Simulation summary

gas-phase EI fragmentation pathway SbF2Cl + e⁻ → SbFCl + F⁺ + 2e⁻ / r2SCAN-D4//ωB97X-D3(BJ) (remark: not checked against measurements) / 0 K thermochemical limit for the reaction: 22.33 eV
gas-phase dissociative electron attachment e⁻ + Sb(SiMe3)2 → Sb(SiMe3)⁻ + SiMe3 / B2GP-PLYP-D3(BJ)//ωB97X-D3(BJ) (remark: not checked against measurements) / 0 K thermochemical limit for the reaction: 1.11 eV
dissociative electron attachment to gas-phase GaHF2 yielding F⁻ and GaHF / CCSD(T)//ωB97X-D3(BJ) (remark: not checked against measurements) / 0 K thermochemical limit for the reaction: 2.20 eV
gas-phase ion-pair formation e⁻ + Mo(allyl)(CO) → Mo(CO)⁺ + allyl⁻ + e⁻ / PBE0-D3(BJ)//ωB97X-D3(BJ) (remark: not checked against measurements; a ground state's spin is unsure) / 0 K thermochemical limit for the reaction: 8.93 eV
gas-phase dissociative electron attachment e⁻ + nBuSH → CH3CH2CH2CH2S⁻ + H, parent molecule: 1-butanethiol / ωB97M-V//ωB97X-D3(BJ) (remark: not checked against measurements) / 0 K thermochemical limit for the reaction: 1.73 eV
gas-phase reaction e + ZnBr → Br⁺ + Zn + 2e / PBE0-D3(BJ)//ωB97X-D3(BJ) (remark: not checked against measurements) / 0 K thermochemical limit for the reaction: 13.50 eV
gas-phase ion-pair formation e⁻ + SiH2(tBu) → SiH2⁻ + tBu⁺ + e⁻ / r2SCAN-D4//ωB97X-D3(BJ) (remark: not checked against measurements) / 0 K thermochemical limit for the reaction: 7.82 eV
gas-phase dissociative ionization e⁻ + BH(OtBu) → B(OtBu) + H⁺ + 2 e⁻ / PBE0-D3(BJ)//ωB97X-D3(BJ) (remark: not checked against measurements) / 0 K thermochemical limit for the reaction: 16.09 eV
the gas-phase dissociative electron attachment e⁻ + GeH2(C2H4) → GeH2⁻ + C2H4 / B2GP-PLYP-D3(BJ)//ωB97X-D3(BJ) (remark: not checked against measurements) / 0 K thermochemical limit for the reaction: -0.25 eV
dipolar dissociation (DD) channel e⁻ + BOI → O⁻ + [BI]⁺ + e⁻ (gas phase) / ωB97M-V//ωB97X-D3(BJ) (remark: not checked against measurements) / 0 K thermochemical limit for the reaction: 16.35 eV
gas-phase EI fragmentation pathway FCO + e⁻ → CO + F⁺ + 2e⁻ / B2GP-PLYP-D3(BJ)//ωB97X-D3(BJ) (remark: not checked against measurements) / 0 K thermochemical limit for the reaction: 18.88 eV
the gas-phase dissociative electron attachment e⁻ + AlMe(NMe2)2 → AlMe(NMe2)⁻ + NMe2 / r2SCAN-D4//ωB97X-D3(BJ) (remark: not checked against measurements) / 0 K thermochemical limit for the reaction: 2.75 eV
gas-phase dissociative ionization e⁻ + SiMe2(NiPr2) → SiMe2⁺ + NiPr2 + 2 e⁻ / B2GP-PLYP-D3(BJ)//ωB97X-D3(BJ) (remark: not checked against measurements) / 0 K thermochemical limit for the reaction: 10.49 eV
the gas-phase ion-pair formation e⁻ + NbFCl3 → NbFCl2⁺ + Cl⁻ + e⁻ / B2GP-PLYP-D3(BJ)//ωB97X-D3(BJ) (remark: not checked against measurements) / 0 K thermochemical limit for the reaction: 8.71 eV
the gas-phase dissociative ionization e⁻ + AlH2(NEt2) → AlH(NEt2) + H⁺ + 2 e⁻ / r2SCAN-D4//ωB97X-D3(BJ) (remark: not checked against measurements) / 0 K thermochemical limit for the reaction: 17.05 eV
gas-phase DEA pathway of TiCl3(OCH2CF3) with TiCl3⁻ as the ionic fragment and OCH2CF3 as the neutral fragment / B2GP-PLYP-D3(BJ)//ωB97X-D3(BJ) (remark: not checked against measurements) / 0 K thermochemical limit for the reaction: 2.24 eV
gas-phase dissociative electron attachment e⁻ + Si(iBu)F2 → Si(iBu)F + F⁻ / ωB97M-V//ωB97X-D3(BJ) (remark: not checked against measurements) / 0 K thermochemical limit for the reaction: 1.69 eV
gas-phase dissociative ionization e⁻ + AuMe(N2) → Au(N2) + CH3⁺ + 2 e⁻ / B2GP-PLYP-D3(BJ)//ωB97X-D3(BJ) (remark: not checked against measurements; a ligand is only loosely held, with no true bond) / 0 K thermochemical limit for the reaction: 12.99 eV
gas-phase dissociative electron attachment e⁻ + PMe2(NHMe) → PMe(NHMe) + CH3⁻ / B2GP-PLYP-D3(BJ)//ωB97X-D3(BJ) (remark: not checked against measurements) / 0 K thermochemical limit for the reaction: 2.88 eV
the gas-phase dissociative electron attachment e⁻ + Mo(NtBu)Cl2 → MoCl2 + NtBu⁻ / B2GP-PLYP-D3(BJ)//ωB97X-D3(BJ) (remark: not checked against measurements) / 0 K thermochemical limit for the reaction: 5.05 eV
the gas-phase dissociative ionization e⁻ + Rh(thd)(CO)2 → Rh(CO)2⁺ + thd + 2 e⁻, thd: 2,2,6,6-tetramethyl-3,5-heptanedionato / ωB97M-V//ωB97X-D3(BJ) (remark: not checked against measurements; a ground state's spin is unsure) / 0 K thermochemical limit for the reaction: 11.87 eV
gas-phase dissociative ionization e⁻ + Si(NMe2) → Si⁺ + NMe2 + 2 e⁻ / PBE0-D3(BJ)//ωB97X-D3(BJ) (remark: not checked against measurements) / 0 K thermochemical limit for the reaction: 12.06 eV
gas-phase dissociative ionization e⁻ + RhMe(CO)3 → RhMe(CO)2 + CO⁺ + 2 e⁻ / CCSD(T)//ωB97X-D3(BJ) (remark: not checked against measurements) / 0 K thermochemical limit for the reaction: 15.49 eV
the gas-phase dissociative electron attachment e⁻ + GeMe(vinyl) → Ge(vinyl) + CH3⁻ / PBE0-D3(BJ)//ωB97X-D3(BJ) (remark: not checked against measurements) / 0 K thermochemical limit for the reaction: 2.78 eV